PBEsol predicts that the (001) surface of CaPtGa2 in Cmcm (10.4 Å film) has a work function of 4.12 eV.
LDA predicts that a (001)-oriented surface of monoclinic Mo$_{2}$V in C2/m (13.1 Å film) has a work function of 5.07 eV.
r2SCAN predicts that a (110)-oriented surface of monoclinic Pd$_{5}$Te in C2/m (9.2 Å film) has a work function of 4.87 eV.
optB88-vdW gives a (001)-oriented surface of monoclinic IrPdSi$_{2}$ in P2$_{1}$/m (12.1 Å film) a work function of 4.62 eV.